Compound	Symmetry	System	Functional	Remark	Result
ordered Na0.5Li0.5PoSeS	F222	-	DFT (PBEsol)	-	lattice constant c 11.46 Å; volumetric mass density 5.762 g/cm3; ⟨d_NN⟩ 2.814 Å; mean bond length at the Na site for 6-fold coordination 2.909 Å; mean bond length at the Li site for 6-fold coordination 2.926 Å
NiCa2Si3	P-62m	-	DFT (r2SCAN)	-	density of states within about 0.4 eV of the Fermi energy 0.322 states/eV per atom
ordered K0.5Li0.5Br	Cmcm	(010) surface, 7.2 Å thick film	PET-MAD-S 1.6 (machine-learned potential)	-	surface formation energy 0.24 J m-2
La4Ni3O8 (La438)	I4/mmm	Cr on the Ni site (site 1 of 2), 1/6 substitution	DFT (r2SCAN)	-	density of states within about 0.4 eV of the Fermi energy 0.107 states/eV per atom; spin polarization around the Fermi energy 0.89 %; total magnetic moment per cell 8.014 μ_B
Zn4Cd2SeTe5	P3m1	neutral Cd vacancy (site 1 of 2), supercell of 36 atoms	DFT (LDA)	doubtful	total magnetic moment per cell 0.246 μ_B; maximum local spin moment 0.050 μ_B
pyrite-type PbO2	Pa-3	Mn substituting for Pb, 1 in 8	DFT (PBEsol)	-	substitution energy E_sub -1.51 eV
Pd3FeTi4	P4/mmm	(110) surface, 10.0 Å thick film	DFT (r2SCAN)	-	⟨d_NN⟩ 2.586 Å; film thickness (nucleus to nucleus) 8.592 Å; minimum atomic pair distance r_min 2.347 Å
Co2NbMg	Fm-3m	-	DFT (r2SCAN)	-	V/N 13.7 Å³ per atom
ordered Na0.75Li0.25O	Cm	-	DFT (PBEsol)	-	theoretical energy gap 2.08 eV
WSi2C3	Imm2	(010) surface, 19.1 Å thick film	BLYP	-	theoretical energy gap 0.00 eV
WLa2N4	Fddd	(010) surface, 10.6 Å thick film	HISS	-	ionization energy 5.08 eV
Zn6Hf2Y	P6/mmm	neutral Zn-on-Hf antisite, 27-atom supercell, elemental reference states	rSCAN	doubtful: it includes the strain energy of another functional's geometry	formation energy E_f 1.46 eV
ordered CrSeCl0.5I0.5	Pmm2	sheet, layer count 1	DFT (LDA)	doubtful	ionization energy 6.24 eV
CoHgC4N4S4	I-4	B on the C site, 12.5% B-doped	DFT (PBEsol)	doubtful	theoretical largest E_g near the Fermi energy 0.655 eV
BiPu2Sb	P4/mmm	-	hybrid DFT (HSE06)	-	density of states within about 0.4 eV of the Fermi energy 0.649 states/eV per atom; spin polarization around the Fermi energy 82.60 %; maximum local spin moment 5.015 μ_B
CuAu3	C2/m	-	hybrid DFT (HSE06)	-	density of states within about 0.4 eV of the Fermi energy 0.244 states/eV per atom